gaseous SnMe3(dmp), name: (3-dimethylaminopropyl)trimethyltin; binary-encounter-Bethe (BEB) theory on Hartree-Fock orbitals with an ωB97M-V threshold (remark: this method missed its lab check); maximum total electron-impact ionization cross section: 28.4 Å²
gaseous AsO2Br, name: bromodioxoarsenic; binary-encounter-Bethe (BEB) theory on G0W0 levels//ωB97X-D3(BJ) (remark: this method missed its lab check); maximum total electron-impact ionization cross section: 9.80 Å²
gaseous BCpMe2, name: (cyclopentadienyl)dimethylborane; binary-encounter-Bethe (BEB) theory on G0W0 levels//ωB97X-D3(BJ) (remark: this method missed its lab check); maximum total electron-impact ionization cross section: 20.9 Å²
gaseous IrH2Cl2, name: dichlorodihydridoiridium; binary-encounter-Bethe (BEB) theory on G0W0 levels//ωB97X-D3(BJ) (remark: not checked against measurements); maximum total electron-impact ionization cross section: 14.1 Å²; electron energy at the ionization cross section maximum: 70 eV
gaseous SnMe, name: methyltin; binary-encounter-Bethe (BEB) theory on G0W0 levels//ωB97X-D3(BJ) (remark: this method missed its lab check); maximum total electron-impact ionization cross section: 8.72 Å²
gaseous GaHEt2, name: diethylhydridogallium; binary-encounter-Bethe (BEB) theory on Hartree-Fock orbitals with an ωB97M-V threshold (remark: this method missed its lab check); maximum total electron-impact ionization cross section: 14.8 Å²
gaseous InBr2I, name: dibromoiodoindium; binary-encounter-Bethe (BEB) theory on G0W0 levels//ωB97X-D3(BJ) (remark: this method missed its lab check); maximum total electron-impact ionization cross section: 17.5 Å²
gaseous CuH(acac), name: (acetylacetonato)hydridocopper; binary-encounter-Bethe (BEB) theory on G0W0 levels//ωB97X-D3(BJ) (remark: not checked against measurements); maximum total electron-impact ionization cross section: 18.4 Å²; electron energy at the ionization cross section maximum: 90 eV
gaseous CoCl2(PMe3), name: dichloro(trimethylphosphine)cobalt; binary-encounter-Bethe (BEB) theory on G0W0 levels//ωB97X-D3(BJ) (remark: not checked against measurements); maximum total electron-impact ionization cross section: 22.6 Å²; electron energy at the ionization cross section maximum: 76 eV
gaseous BMe2(O2CH), name: (formato)dimethylborane; binary-encounter-Bethe (BEB) theory on Hartree-Fock orbitals with an ωB97M-V threshold (remark: this method missed its lab check); maximum total electron-impact ionization cross section: 11.7 Å²
gaseous Mg(OMe)2, name: dimethoxomagnesium; binary-encounter-Bethe (BEB) theory on Hartree-Fock orbitals with an ωB97M-V threshold (remark: this method missed its lab check); maximum total electron-impact ionization cross section: 11.8 Å²
gaseous ZrCl3(NHtBu), name: (tert-butylamido)trichlorozirconium; binary-encounter-Bethe (BEB) theory on G0W0 levels//ωB97X-D3(BJ) (remark: not checked against measurements); maximum total electron-impact ionization cross section: 28.2 Å²; electron energy at the ionization cross section maximum: 72 eV
gaseous V(OH)(OEt)3, name: triethoxo(hydroxo)vanadium; binary-encounter-Bethe (BEB) theory on Hartree-Fock orbitals with an ωB97M-V threshold (remark: not checked against measurements); maximum total electron-impact ionization cross section: 24.5 Å²; electron energy at the ionization cross section maximum: 86 eV
gaseous ZnEt(NMe2), name: (dimethylamido)(ethyl)zinc; binary-encounter-Bethe (BEB) theory on G0W0 levels//ωB97X-D3(BJ) (remark: this method missed its lab check); maximum total electron-impact ionization cross section: 17.8 Å²
gaseous SnBr2I, name: dibromoiodotin; binary-encounter-Bethe (BEB) theory on G0W0 levels//ωB97X-D3(BJ) (remark: this method missed its lab check); maximum total electron-impact ionization cross section: 18.3 Å²
gaseous WCl5(NEt2), name: pentachloro(diethylamido)tungsten; binary-encounter-Bethe (BEB) theory on G0W0 levels//ωB97X-D3(BJ) (remark: not checked against measurements); maximum total electron-impact ionization cross section: 36.6 Å²; electron energy at the ionization cross section maximum: 70 eV